Task: estimate the r2SCAN+U result for Al3MoO6 (Pna21).
Answer: bulk modulus 167 GPa

Task: estimate the r2SCAN+rVV10 result for Rh2SbTe6 (Pca21) (no spin).
Answer: volume 26.9 Å³/atom

Task: estimate the r2SCAN+U result for triclinic Cu2 Ni1 O5 Zn1 (#1).
Answer: volume 10.9 Å³/atom

Task: estimate the DFT (r2SCAN) result for monoclinic P4 Sc2 Sr3 (#15).
Answer: formation energy -1.41 eV/atom

Q: What does DFT (r2SCAN) give for orthorhombic Be37 P26 Si5 (#21)?
A: The formation energy is -0.28 eV/atom.

Q: What does r2SCAN+U give for orthorhombic Lu2 O5 Ti1 (#62)?
A: The density is 7.75 g/cm³.

Task: estimate the DFT (r2SCAN) result for tetragonal Cr2 Si2 Sm1 (#123).
Answer: volume 17.6 Å³/atom

Task: estimate the DFT (r2SCAN) result for rhombohedral K8 O48 Ru8 Sr8 Ti5 Zr3 (#160).
Answer: volume 12.3 Å³/atom

Q: What does r2SCAN+rVV10 give for trigonal In1 Mg1 Pd1 Sb3 (#156)?
A: The volume is 26.7 Å³/atom.

Task: estimate the DFT (r2SCAN) result for orthorhombic Li1 N3 Ni2 Sr3 (#66).
Answer: shear modulus 40 GPa and Young's modulus 102 GPa

Task: estimate the r2SCAN+D4 result for cubic Bi1 Cd1 Li1 (#216).
Answer: volume 26.5 Å³/atom

Task: estimate the DFT (r2SCAN) result for orthorhombic Au1 O3 P1 (#52).
Answer: magnetic moment 0.00 μB/atom

Q: What does DFT (r2SCAN) give for rhombohedral Fe2 Mo1 O6 (#160)?
A: The magnetisation with spins free to turn is 0.00 T and the lead of the lowest order, collinear or not, over parallel spins is 292 meV per magnetic atom.

Q: What does r2SCANh give for monoclinic Al1 As4 Ga1 Mn2 O16 (#5)?
A: The volume is 14.6 Å³/atom.

Task: estimate the r2SCAN+U result for trigonal Cu4 Fe1 Ga1 O11 Rh4 (#156).
Answer: shear modulus 50 GPa and Young's modulus 137 GPa

Task: estimate the r2SCAN+U+rVV10 result for monoclinic Bi1 O3 Pd1 (#15).
Answer: formation energy -1.01 eV/atom

Task: estimate the DFT (r2SCAN) result for rhombohedral F6 In1 Ta1 (#148).
Answer: magnetic moment 0.00 μB/atom

Q: What does r2SCAN+rVV10 give for triclinic F7 Ir1 Te1 (#1)?
A: The formation energy is -1.92 eV/atom.

Q: What does r2SCAN+rVV10 give for hexagonal Mn1 Mo1 Sb2 (#176)?
A: The volume is 25.9 Å³/atom.

Task: estimate the DFT (r2SCAN) result for orthorhombic Ge3 Nb1 (#22).
Answer: formation energy -0.12 eV/atom

Q: What does DFT (r2SCAN) give for rhombohedral C2 Cr1 Nb1 (#166)?
A: The bulk modulus is 264 GPa.

Q: What does r2SCAN+D4 give for rhombohedral As2 Sb2 Se3 (#166)?
A: The density is 5.84 g/cm³, the energy above competing phases is 59 meV/atom and the states at Fermi level is 0.05 per eV per atom.

Q: What does r2SCAN+DMFT at 600 K with a fixed double counting give for cubic Mn1 Ti1 (#221) (double counting: fixed, bands: r2scan, kelvin: 600)?
A: The magnetic ions' share of the states at the poorer edge of the gap by DMFT, taken as 0 if there is no gap or a wide band sets it is 0.00 %.

Task: estimate the DFT (r2SCAN) result for rhombohedral Hf1 O3 Zn1 (#161).
Answer: magnetic moment 0.00 μB/atom

Q: What does r2SCAN+rVV10 give for Y2Sc2ZrP3 (P1)?
A: The formation energy is -1.29 eV/atom.

Q: What does DFT (r2SCAN) give for tetragonal Al2 Zr3 (#136)?
A: The volume is 20.5 Å³/atom.

Q: What does r2SCAN+rVV10 give for triclinic Au2 Ir1 Se6 W1 (#2)?
A: The computed band gap is 0.73 eV.

Q: What does HSE06+D3 give for trigonal Al1 Nb2 Sc1 Te6 (#164)?
A: The computed band gap is 0.54 eV.

Q: What does r2SCAN+rVV10 give for monoclinic Al1 Se2 Tl1 (#15)?
A: The computed band gap is 1.83 eV.

Task: estimate the r2SCAN+U result for triclinic Co1 Fe3 O10 V2 (#1).
Answer: bulk modulus 185 GPa

Q: What does G0W0@HSE06 with spin-orbit coupling give for tetragonal Cl4 Cs2 I2 Pt1 (#139)?
A: The inversion energy by G0W0 (negative if inverted) is 1.02 eV and the margin of the class by G0W0 is 1.02 eV.

Q: What does DFT (r2SCAN) give for hexagonal B1 N5 Zr3 (#174)?
A: The computed band gap is 0.84 eV.